First-principles data

otherwise H-covered GaP(001)-2×2, reaction CH3* → CH3(g) (desorption of a radical) at a surface P atom, one H on each dimer, a neighbouring P bears H, 1.18 nm² cell by r2SCAN+rVV10 => length of the P-C bond before it breaks 1.84 Å